DFT results

* Sc₃BiYLaO₉ [Cm]: GGA-PBEsol ΔE_mix vs. Cm LaY₂Sc₃O₉ and Cm LaBi₂Sc₃O₉ -2.311 meV/atom